{"compound": "gas-phase reaction Mn(MeCp)(CO)3 → Mn(MeCp)(CO)2 + CO", "method": "a collision-limit estimate on ωB97M(2)//PBE0-D3(BJ)", "remark": "not checked against measurements; far from the other functionals; a ground state's spin is unsure", "log10 of an upper bound on the high-pressure rate constant in s⁻¹ (200 °C)": -15.4, "log10 of an upper bound on the high-pressure rate constant in s⁻¹ (300 °C)": -9.4, "log10 of an upper bound on the high-pressure rate constant in s⁻¹ (400 °C)": -5.2}
{"compound": "gas-phase reaction SiH3Br → SiH3 + Br", "method": "a collision-limit estimate on PBE0-D3(BJ)", "remark": "not checked against measurements", "log10 of an upper bound on the high-pressure rate constant in s⁻¹ (200 °C)": -24.8, "log10 of an upper bound on the high-pressure rate constant in s⁻¹ (300 °C)": -17.6, "log10 of an upper bound on the high-pressure rate constant in s⁻¹ (400 °C)": -12.5}